Benchmark for ZrGe (Pnma)

Band gap
- calculated, v2-sregTM: 0.00 eV
- calculated, HSE: 0.00 eV
- calculated, rMS-RPBEl: 0.00 eV
- calculated, vdW-DF3-opt1: 0.00 eV
- calculated, r²SCAN: 0.00 eV
- calculated, HISS+SOC: 0.00 eV
- calculated, HSEsol: 0.00 eV
- calculated, GGA-PBE: 0.00 eV
- calculated, LDA: 0.00 eV
- calculated, r2SCAN+SOC: 0.00 eV
- calculated, GGA-PBEsol: 0.00 eV
- calculated, TASK: 0.00 eV
- calculated, optB88-vdW: 0.00 eV
- calculated, BLYP: 0.00 eV
- expt.: 0 eV (metallic, no gap)

Resistivity at 300 K
- calculated, phonons alone in r2SCAN, at 300 K: 26.78 μΩ cm
- calculated, GGA-PBEsol: 24.01 μΩ cm
- calculated, r²SCAN: 26.82 μΩ cm
- expt.: 61.8 μΩ cm (298 K)